DFT results

- monoclinic HfO2 (space group P21/c), interstitial N, net spin 0 μB at charge +3 and 1 μB at charge +2: DFT (r2SCAN) (remark: a lower electronic state was found; such energies were too low in their lab check) vertical emission energy if radiative (electron capture at charge +3) 3.14 eV